a-Al2O3 with F coverage of 7.2 nm⁻², surface Al atom (bonded to F and 4 O, and to S of the adsorbate; 1.7 Å below the adsorbate-free surface's top heavy atom) beside intact adsorbed EtSH, θ = 0.90 nm⁻² by r²SCAN ΔSCF on r²SCAN+rVV10 geometries (remark: its lab check passed, but had no case like this; one small patch, and a learned potential made the glass; the surface is metastable, as it has a lower form; a bond of the surface opens) => core-level Al 2p3/2 binding-energy shift (relative to the substrate's own line) 0.40 eV, initial-state part of the Al 2p3/2 shift (relative to the substrate's own line) 0.48 eV, final-state (screening) part of the Al 2p3/2 shift (relative to the substrate's own line) -0.08 eV